## D024 ZrPd₃ (P6₃/mmc), r2SCAN-relaxed structure
HSE06 + Boltzmann transport with a constant mean free path results
remark: the same calculation in r2SCAN missed its lab check; a component's sign depends on the scattering that is assumed
ordinary RH (B ∥ a, B → 0, 295 K): -1.41 ×10⁻¹⁰ m³/C
low-field ordinary Hall coefficient RH at 295 K for B ∥ c: 16.9 ×10⁻¹⁰ m³/C
directionally averaged low-field Hall coefficient R0 at T = 295 K: 4.68 ×10⁻¹⁰ m³/C

## amorphous HfO₂ with 6.7 OH/nm², reaction C6H11O* + H* → C6H12O at a full inhibitor layer of 3-hexyne (bound by hexyne + H* → C6H11*; 2.5 per nm²), in-plane cell area 1.19 nm²
transition-state theory on r2SCAN+rVV10 results
remark: this method missed its lab check on layers' densities and losses; one patch of a glass that a learned potential made
base-10 logarithm of the product desorption rate constant in s⁻¹ at 250 °C: 6.6

## N_O defect in amorphous InGaZnO₄ with a low mass density of 4.75 g cm⁻³, site: O, original bonds: O–Ga 1.83 Å, O–Ga 1.85 Å, O–Zn 1.90 Å
HSE06 (relaxed in HSE06) results
remark: a learned potential made the glass; not checked against measurements, and a related check on crystals missed; one site in one model; includes a lasting rearrangement of the glass
trap depth Ec − Et (+/0): 1.48 eV
trap level Et − Ev (+/-): 1.71 eV
trap level Et − Ev (+/0): 1.16 eV

## a-SiOₓ (x = 1.75, Si₄₀O₇₀ model), reaction Si-O + NH3 → Si-NH2 + H-O of one molecule with one Si-O bond, single 1.63 Å bond picked for low TS energy, attacked Si 4-fold coordinated by O, leaving O 2-fold coordinated by Si, bond angle at that O 137°
PBE0-D3(BJ) on r2SCAN+rVV10 geometries results
remark: the glass is a bond-switching model
calculated band gap at Γ of the host cell before the molecule is added: 6.54 eV
calculated Γ–Γ gap of the periodic cell at the reactant-complex geometry: 6.58 eV
calculated HOMO–LUMO gap of the transition-state cell at Γ: 6.62 eV
calculated zone-centre energy gap of the cell at the product geometry: 6.64 eV

## Ca adatom on a CrB-type CaSi(110) surface whose outermost layer is calcium, bulk-terminated, minimum-surface-energy termination
RPBE results
remark: not checked against measurements; this ideal face wouldn't be stable in equilibrium
effective formation energy for the stoichiometric composition of the bulk at 300 °C, relative to that bulk: 0.03 eV

## F on O's site in amorphous In-Ga-Zn oxide (In:Ga:Zn = 2:3:1), at an O site originally bonded to In at 2.05 Å, In at 2.08 Å, In at 2.11 Å
hybrid DFT (HSE06) results
remark: a learned potential made the glass; not checked against measurements; one site in one model; the ion has left its site, so it's more like an interstitial near a neutral vacancy
trap depth Ec − Et (+/-): -0.89 eV

## amorphous indium zinc oxide with an atomic In:Zn ratio of 1:3, O atom (bonded to 1 In and 3 Zn; 3.09 Å from the defect) at an O vacancy holding one H (charge +1; as H on metal; the missing O was bonded to 1 In and 3 Zn; nearest metals Zn at 1.7 Å, In at 2.1 Å, Zn at 2.2 Å, Zn at 2.5 Å and Zn at 3.1 Å)
HSE06 on r2SCAN geometries results
remark: such values missed their lab check; a learned potential made the glass
nuclear quadrupole coupling constant C_Q of ¹⁷O: 2.26 MHz

## gaseous MoOF3, name: trifluorooxomolybdenum
ωB97M-V without VV10//ωB97X-D3(BJ) results
dipole moment: 1.35 D

## loss of one H atom from adsorbed CH₃CH₂CH₃ to the Ir(111) surface, leaving CH₃CH₂CH₂* and H*
r2SCAN+rVV10//rev-vdW-DF2 results
remark: the same calculation in rev-vdW-DF2 missed its lab check
barrier height from the adsorbed reactant to the transition state: 0.53 eV
apparent activation energy relative to the gas-phase reactant: -0.02 eV

## α-cristobalite SiO₂(101) surface with 4.9 single silanols/nm², etch step (*O)2SiF2 + H2S(g) → (*O)SiF2(SH) + *OH (H2S breaking the Si-O back bond; once the site has reacted with 1 HF), A_cell = 1.63 nm²
r2SCAN+rVV10 results
Δμz per cell (surface with adsorbed products − initial surface, z pointing out of the surface): 0.15 e Å

## gas-phase reaction Al(N(CH3)2)2(dmap) → Al(N(CH3)2)2 + dmap, dmap: 1-dimethylamino-2-propoxide
ωB97M-V//PBE0-D3(BJ) results
remark: not checked against measurements
reaction enthalpy at 298 K: 581.1 kJ/mol

## the gas-phase reaction Co(EtCp)2 → Co(EtCp)(CH3) + cyclo[C(CH2)CHCHCHCH]
PBE0-D3(BJ) results
remark: a ground state's spin is unsure; a bond opens before this saddle, over an unknown barrier
magnitude of the imaginary vibrational wavenumber at the saddle point: 363 cm⁻¹
C–C distance at the transition state (breaking bond): 1.957 Å
length of the breaking Co-C bond in the transition state: 2.812 Å
forming Co-C bond distance at the TS: 2.086 Å